Computed values

Within anisotropic Eliashberg theory in r2SCAN, Ho7S8 (space group Fm-3m) is found to have a superconducting temperature by anisotropic Eliashberg theory in r2SCAN of 0.4 K.

Within anisotropic Eliashberg theory in r2SCAN, Hf1 O1 Zr1 (space group P21/c) is found to have a superconducting temperature by anisotropic Eliashberg theory in r2SCAN of 0.0 K.